Compound  Case  Method  Transition-state Bader charge of the reacting O atom [e]  Transition-state Bader charge of the reacting Si atom [e]  Transition-state Bader charge of the reacting F atom [e]
α-quartz SiO2(0001) with 9.7 F per nm²  etch step (*O)2SiF2 + F(g) → (*O)SiF3 + *O• (F• breaking the Si-O back bond, from the Si side), 1.44 nm² cell  r2SCAN+rVV10  -1.60  3.39  -0.41